Computed values

r2SCAN+rVV10 predicts that one NH3 molecule in amorphous SiO2 of low density (at one cell's lowest site, centred 2.39 Å from the nearest atom of the undisturbed glass, closest contact N to Si 1.98 Å, at rest) (remark: the glass is a bond-switching model) has a 7th largest harmonic wavenumber of the guest species with the host immobilized of 770 cm⁻¹, a 8th largest harmonic wavenumber of the guest species with the host immobilized of 750 cm⁻¹, a 9th largest harmonic wavenumber of the guest species with the host immobilized of 420 cm⁻¹, a 10th largest harmonic wavenumber of the guest species with the host immobilized of 220 cm⁻¹, a 11th largest harmonic wavenumber of the guest species with the host immobilized of 210 cm⁻¹ and a 12th largest harmonic wavenumber of the guest species with the host immobilized of 200 cm⁻¹.